Computed values

Task: estimate the SCAN+rVV10 result for HfTaAlC in P6̄m2 (remark: doubtful: it includes the strain energy of another functional's geometry).
Answer: formation energy -0.7 eV atom⁻¹

Task: estimate the GGA-PBEsol result for LaZr₂Ir₂ in I4/mmm.
Answer: lowest zone-center optical phonon frequency (negative if imaginary) 75.17 1/cm